First-principles data

SCAN+rVV10 run on dilead trioxide, (001) film, about 9 Å thick, with tin in place of the outermost lead finished: calculated E_gap = 0.92 eV
DSH run on tetragonal LaScVAsO8 (space group I-4m2) finished: calculated E_gap = 6.40 eV
N12 run on Sc5Bi4Te (space group I4/m), (110) surface, 13.2 Å film finished: work function φ = 3.55 eV
vdW-DF3-opt1 run on trigonal Cd2HgSe2Te(11-20) surface (space group P3m1), thickness t = 8.8 Å finished: calculated lowest direct band-gap energy E_dir = 0.975 eV
DFT (r2SCAN) run on tetragonal Sc4Pd3Zn (space group P4/mmm), neutral Pd vacancy defect (Vac_Pd) (next to 5 Pd, 8 Sc and 1 Zn), pure-element reservoirs, 32-atom supercell finished: E_form = 2.46 eV
HISS+SOC run on tetragonal Zr4AgZn(110) surface (space group P4/mmm), thickness t = 6.9 Å (remark: doubtful: it includes the strain energy of another functional's geometry) finished: surface energy = 1.93 J/m2
DFT (PBEsol) run on tetragonal Fe2PtNi(100) surface (space group I-4m2), thickness t = 7.3 Å finished: average DOS within approximately ±0.2 eV of the Fermi level = 0.979 states/eV per atom, DOS spin polarization near EF = -58.79 %, largest atomic spin magnetic moment = 3.028 Bohr magnetons
AM05 run on orthorhombic Pt3Au(110) surface (space group Pmmm), thickness t = 6.9 Å (remark: doubtful) finished: average DOS within approximately ±0.2 eV of the Fermi level = 1.571 states/eV per atom
DFT (r2SCAN) run on orthorhombic La2CuGa4Al3 (space group C222), Ga-site Sn (Sn_Ga) (site 2 of 3), sublattice concentration 1/12 finished: substitution energy = 0.89 eV
optB88-vdW run on cubic NaCaP(110) surface (space group F-43m), thickness t = 14.2 Å (remark: doubtful: it includes the strain energy of another functional's geometry) finished: surface energy = 0.73 J/m2
SCAN+rVV10 run on V2Te3 (space group R-3c), neutral V interstitial, 30-atom cell finished: average DOS within approximately ±0.4 eV of the Fermi level = 0.635 states/eV per atom, DOS spin polarization near EF = 4.27 %, total magnetization of the cell = 2.056 Bohr magnetons, largest atomic spin magnetic moment = 2.361 Bohr magnetons
hybrid DFT (HSE06) run on monoclinic InGa5AlSb7 (space group Cm), neutral Ga vacancy defect (Vac_Ga) (site 3 of 5), pure-element reservoirs, 28-atom supercell (remark: doubtful: it includes the strain energy of another functional's geometry) finished: E_form = 2.92 eV
HSE06+D3(BJ) run on InGaSSe (space group C2/m), Ge substituting for Ga, 1 in 6 finished: calculated widest DOS gap near the Fermi level EF = 0.593 eV, calculated gap between the highest occupied and lowest unoccupied levels = 0.430 eV, total magnetization of the cell = 1 Bohr magnetons, largest atomic spin magnetic moment = 0.192 Bohr magnetons
v2-sregTM run on tetragonal Mg3IrAu2(110) surface (space group P4/mmm), thickness t = 13.4 Å finished: average DOS within approximately ±0.2 eV of the Fermi level = 0.377 states/eV per atom
DFT (PBEsol) run on monoclinic Ca2W2N5 (space group C2/m) finished: volume = 14.3 A^3/atom
PET-OMat-S (machine-learned potential) run on rhombohedral Pb3Sn2STe4(11-20) surface (space group R3m), thickness t = 4.4 Å finished: surface energy = 0.14 J/m2
DFT (PBEsol) run on Y3PSb2 (space group I4/mmm) finished: E_form = -1.31 eV atom⁻¹
hybrid DFT (HSE06) run on In4Al3P3As4 (space group P1), neutral As-on-In antisite (site 2 of 4), 42-atom cell finished: calculated widest DOS gap near the Fermi level EF = 0.939 eV, calculated gap between the highest occupied and lowest unoccupied levels = 0.939 eV
HISS run on monoclinic Ge2Si (space group C2) finished: calculated E_gap = 1.56 eV
N12 run on monoclinic Li3OsO4(010) surface (space group C2/m), thickness t = 4.3 Å (remark: not the ground state; doubtful: it includes the strain energy of another functional's geometry) finished: surface energy = 1.40 J/m2
PET-MAD-S 1.6 (machine-learned potential) run on tetragonal LaAg2Al2(100) surface (space group P4/nmm), thickness t = 13.2 Å finished: surface energy = 1.22 J/m2
DFT (PBEsol) run on trigonal TaCrGaC(11-20) surface (space group P-3m1), thickness t = 4.5 Å finished: work function φ = 3.97 eV
SOGGA run on LiFeTi2O6 (space group R3), Cd substituting for Li, 1 in 4 (remark: not the ground state) finished: calculated widest DOS gap near the Fermi level EF = 0.896 eV, calculated gap between the highest occupied and lowest unoccupied levels = 0.000 eV
r2SCAN+D3(BJ)-ATM run on BaAu3Bi3 (space group P63/m), neutral Au vacancy, 28-atom cell, from the pure elements (remark: doubtful: it includes the strain energy of another functional's geometry) finished: E_form = 0.68 eV